formula & symmetry & system & method & remark & result \\
\hline
Mg2ZnHgSe4 & Cm & +2% uniaxial strain along [100] & HSE06 & - & calculated E$_g$^dir 1.898 eV; energy relative to the unstrained structure 2.152 meV/atom; uniaxial stress σ (positive in tension) 1.332 GPa \\
Y2CuZn4Ga3 & P-4m2 & +1% biaxial strain in the (100) plane & SevenNet-0 (machine-learned potential) & - & energy relative to the unstrained structure 0.638 meV/atom; average in-plane stress (tensile positive) 0.561 GPa \\
LaMnP$_2$ & No. 166 & - & r2SCAN & - & crystal density 5.178 g cm⁻³; mean distance to the closest neighbouring atom 2.667 Å; lattice constant a 3.974 Å; cell parameter along the c axis 17.99 Å; mean bond length between the Mn site and its 6 nearest neighbours 2.581 Å \\
CeAs$_5$ & No. 11 & at p = 3 GPa & PBEsol & doubtful & spin polarization near E$_F$ 23.26 % \\